Simulation summary

With r²SCAN + SOC, we obtain for n-type carriers in F2 Sr2 Te2 Zn1 (P-4m2) a maximum power factor per unit relaxation time (PF/τ) at 300 K of 15 ×10¹⁰ W/(m K² s), a maximum power factor per unit relaxation time (PF/τ) at 600 K of 42 ×10¹⁰ W/(m K² s) and a maximum power factor per unit relaxation time (PF/τ) at 900 K of 66 ×10¹⁰ W/(m K² s).

Calculations on electrons in Sr2PtTiO6 (I4/m) with HSE06 + SOC yield a maximum power factor per unit relaxation time (PF/τ) at 300 K of 19 ×10¹⁰ W/(m K² s), a maximum power factor per unit relaxation time (PF/τ) at 600 K of 54 ×10¹⁰ W/(m K² s) and a maximum power factor per unit relaxation time (PF/τ) at 900 K of 88 ×10¹⁰ W/(m K² s).

Calculations on electrons in rock-salt CsF (Fm-3m) with r²SCAN + SOC yield a maximum power factor per unit relaxation time (PF/τ) at 300 K of 12 ×10¹⁰ W/(m K² s), a maximum power factor per unit relaxation time (PF/τ) at 600 K of 36 ×10¹⁰ W/(m K² s) and a maximum power factor per unit relaxation time (PF/τ) at 900 K of 67 ×10¹⁰ W/(m K² s).

With r²SCAN + SOC, we obtain for n-type carriers in costibite CoSbS (Pmn2_1) (remark: The undoped crystal's own electrons and holes change the coefficient by 10 μV/K or more up to 10²⁰ per cm³ at 300 K, up to 10²⁰ at 600 K and up to 10²¹ at 900 K, and the second set's often at heavier doping and lower temperature too. Those values, of which some even have their sign reversed, hang on the overlap, and on giving electrons and holes the same relaxation time. r2SCAN can close a real gap. HSE06 gives these bands a gap of 0.58 eV) a maximum power factor per unit relaxation time (PF/τ) at 300 K of 8.1 ×10¹⁰ W/(m K² s), a maximum power factor per unit relaxation time (PF/τ) at 600 K of 32 ×10¹⁰ W/(m K² s) and a maximum power factor per unit relaxation time (PF/τ) at 900 K of 55 ×10¹⁰ W/(m K² s).

With r²SCAN + SOC, we obtain for n-type carriers in F1 O10 Rb2 Sc1 Si4 (I4/m) a max. power factor/τ (Seebeck magnitude ≥ 100 μV/K, T = 300 K) of 3.0 ×10¹⁰ W/(m K² s) and a max. power factor/τ (Seebeck magnitude ≥ 100 μV/K, T = 600 K) of 7.7 ×10¹⁰ W/(m K² s).

Calculations on n-type carriers in Ag2 Ba1 O4 (I4_1/a) with r²SCAN + SOC (remark: The undoped crystal's own electrons and holes change the coefficient by 10 μV/K or more up to 10¹⁹ per cm³ at 900 K, and the second set's often at heavier doping and lower temperature too. Those values hang on the gap, and on giving electrons and holes the same relaxation time. r2SCAN usually makes a gap too narrow. HSE06 gives these bands a gap of 2.45 eV; The electrons are so heavy that they may hop rather than move in bands, which the calculation assumes) yield a maximum power factor per unit relaxation time (PF/τ) at 300 K of 8.6 ×10¹⁰ W/(m K² s), a maximum power factor per unit relaxation time (PF/τ) at 600 K of 11 ×10¹⁰ W/(m K² s) and a maximum power factor per unit relaxation time (PF/τ) at 900 K of 14 ×10¹⁰ W/(m K² s).

With r²SCAN + SOC, we obtain for electrons in SrCuSF (P4/nmm) a maximum power factor per unit relaxation time (PF/τ) at 300 K of 2.4 ×10¹⁰ W/(m K² s), a maximum power factor per unit relaxation time (PF/τ) at 600 K of 6.5 ×10¹⁰ W/(m K² s) and a maximum power factor per unit relaxation time (PF/τ) at 900 K of 11 ×10¹⁰ W/(m K² s).

With HSE06 + SOC, we obtain for hole carriers in O1 Se1 Te1 (P2_1/m) a max. power factor/τ (Seebeck magnitude ≥ 100 μV/K, T = 600 K) of 18 ×10¹⁰ W/(m K² s).

Calculations on hole carriers in Ba1 O8 P2 Si1 (C2/m) with HSE06 + SOC yield a maximum power factor per unit relaxation time (PF/τ) at 300 K of 17 ×10¹⁰ W/(m K² s), a maximum power factor per unit relaxation time (PF/τ) at 600 K of 28 ×10¹⁰ W/(m K² s) and a maximum power factor per unit relaxation time (PF/τ) at 900 K of 34 ×10¹⁰ W/(m K² s).

With HSE06 + SOC, we obtain for n-type carriers in In1 P1 S4 (I-4) a maximum power factor per unit relaxation time (PF/τ) at 300 K of 9.8 ×10¹⁰ W/(m K² s), a maximum power factor per unit relaxation time (PF/τ) at 600 K of 25 ×10¹⁰ W/(m K² s) and a maximum power factor per unit relaxation time (PF/τ) at 900 K of 33 ×10¹⁰ W/(m K² s).

With r²SCAN + SOC, we obtain for electrons in C2H4AgN5O5 (Cc) (remark: The electrons are so heavy that they may hop rather than move in bands, which the calculation assumes) a maximum power factor per unit relaxation time (PF/τ) at 300 K of 4.9 ×10¹⁰ W/(m K² s), a maximum power factor per unit relaxation time (PF/τ) at 600 K of 5.9 ×10¹⁰ W/(m K² s) and a maximum power factor per unit relaxation time (PF/τ) at 900 K of 5.8 ×10¹⁰ W/(m K² s).

Calculations on hole carriers in Ag2 Mg1 Sn1 Te4 (I-4) with r²SCAN + SOC (remark: The undoped crystal's own electrons and holes change the coefficient by 10 μV/K or more up to 10¹⁸ per cm³ at 600 K and up to 10¹⁹ at 900 K, and the second set's often at heavier doping and lower temperature too. Those values, of which some even have their sign reversed, hang on the gap, and on giving electrons and holes the same relaxation time. r2SCAN usually makes a gap too narrow. HSE06 gives these bands a gap of 0.89 eV) yield a maximum power factor per unit relaxation time (PF/τ) at 300 K of 5.7 ×10¹⁰ W/(m K² s), a maximum power factor per unit relaxation time (PF/τ) at 600 K of 18 ×10¹⁰ W/(m K² s) and a maximum power factor per unit relaxation time (PF/τ) at 900 K of 33 ×10¹⁰ W/(m K² s).